Calculated properties

Ti-Cu-Al compound Ti3Cu2Al4 [C2/m] | HISS | density of states within about 0.2 eV of the Fermi energy: 0.349 states/eV per atom
Hf-Zr-Ga-Bi compound Hf3Zr3GaBi2 [P-62m], (10-10) slab, 6.6 Å film | DFT-PBEsol | density of states within about 0.2 eV of the Fermi energy: 1.204 states/eV per atom
V2PtSi2 (vanadium platinum silicide) [P4/mbm], (1 0 0) slab, 9.3 Å film | hybrid DFT (HSE06) | density of states within about 0.2 eV of the Fermi energy: 0.426 states/eV per atom
Ta-Nb compound Ta2Nb [I4/mmm], (1 0 0) slab, 8.2 Å film | DFT (r2SCAN) | density of states within about 0.2 eV of the Fermi energy: 0.823 states/eV per atom
La2BiTe (lanthanum bismuth telluride) [R-3m], (11-20) slab, 9.2 Å film | optB88-vdW | density of states within about 0.2 eV of the Fermi energy: 0.582 states/eV per atom
Ag-Al compound AgAl6 [I4/mmm], (0 0 1) slab, 13.7 Å film | hybrid DFT (HSE06) | density of states within about 0.2 eV of the Fermi energy: 0.433 states/eV per atom
Ba-Cu-Al compound BaCu2Al [R-3m] | DFT (r2SCAN) | density of states within about 0.2 eV of the Fermi energy: 0.478 states/eV per atom | mean Fermi velocity ⟨vF⟩: 6.078 10⁵ m/s
V3CoNi2Si3 (vanadium cobalt nickel silicide) [P3m1] | DFT-PBEsol | density of states within about 0.2 eV of the Fermi energy: 0.864 states/eV per atom | shear modulus (VRH average): 50.91 GPa | isotropic Young's modulus in the Voigt–Reuss–Hill (VRH) scheme: 139.7 GPa | C11: 247.6 GPa | C12: 157.5 GPa | C13: 136.1 GPa
Rb2OsCl4Br2 (1 0 1) surface [I4/mmm], 11.6 Å film | DFT (LDA) | density of states within about 0.2 eV of the Fermi energy: 0.678 states/eV per atom | spin polarisation in the vicinity of the Fermi level: -98.26 % | maximum atom-resolved spin moment: 1.406 μ_B
Cu-Sn compound Cu8Sn [I4/mmm], (1 0 0) slab, 7.8 Å film | DFT (LDA) (remark: doubtful) | density of states within about 0.2 eV of the Fermi energy: 0.325 states/eV per atom
Pd-Au-Zn compound PdAu2Zn2 [R-3m], (0001) slab, 9.5 Å film | HISS (remark: doubtful) | density of states within about 0.2 eV of the Fermi energy: 0.191 states/eV per atom
Zr-Co compound Zr4Co [Ibam] | HSE12s | density of states within about 0.2 eV of the Fermi energy: 0.824 states/eV per atom